Computed values

With r2SCAN linear response, we obtain for Hg2Mn4Sr3P6 in C2/m (transition: Néel) a linear-response MFA antiferromagnetic transition temperature T_N of 741 K.